First-principles data

| formula | space group | case | functional | remark | result |
|---|---|---|---|---|---|
| otherwise hydrogen-terminated Si(001)-2×1 surface | - | reaction Ge2H5* + H* → GeH2* + GeH4(g) (elimination from an adsorbed fragment; the group's GeH3 leaves with the other site's H, and its Ge atom bonds to that site) at the two atoms of one dimer (Si-Ge2H5 and Si-H), lateral cell size 2.36 nm² | HSE06-D3(BJ)//r²SCAN+rVV10 | not checked against measurements; a higher saddle may lie on the way; other bonds change too; the saddle covers only part of the step | reverse activation barrier, highest minimum-to-saddle-point rise 1.22 eV |
| amorphous In-Ga-Zn oxide (In:Ga:Zn = 2:1:3) | - | In atom (with a share of the trapped electrons; neighbours O at 2.17, 2.24, 2.27, 2.28 and 2.42 Å; nearest metal Zn at 2.87 Å; 4.22 Å from the defect) at interstitial H (charge -1; as a hydroxyl; nearest metals Zn at 2.3 Å, Zn at 2.4 Å, Ga at 2.7 Å, Zn at 2.9 Å and Ga at 3.0 Å) | LAK on r²SCAN geometries | such values missed their lab check, which had only other elements; a learned potential made the glass; it may ionize in a larger cell; metals trap two of the electrons, and in HSE06 such forms are almost never as stable as charge +1 | nuclear quadrupole interaction constant C_Q(¹¹⁵In) 199 MHz; EFG asymmetry parameter η 0.81 |
| wurtzite AlN | P6$_{3}$mc | complex formed by a C dopant on a N site and a Ti dopant on an Al site (CN–TiAl), charge +1, spin 1/2, about C3v symmetry, nucleus: Al with 4 N at 1.89 to 1.90 Å, 2.97 Å from the atom with the most spin | PBEsol on HSE06 geometries | the isotropic part lacks core polarization | isotropic component of the aluminum-27 hyperfine interaction 11.3 MHz; ²⁷Al dipolar hyperfine coupling b (A$_{∥}$ = a$_{iso}$ + 2b) 0.48 MHz |
| reaction RuCp2* → Ru(cyclo[CCHCHCHCH])(Cp)* + H* on Ru(10-15) precovered with 1.8 (Cp) per nm² | - | lateral cell area: 1.69 nm² | harmonic transition-state theory on optB88-vdW//rev-vdW-DF2 | the same calculation in rev-vdW-DF2 missed its lab check on clean surfaces' barriers; may be too fast, as any rise to the separated fragments isn't counted | log₁₀ of the reaction probability per gas-surface collision at 300 °C, without blocking by the layer 0.0 |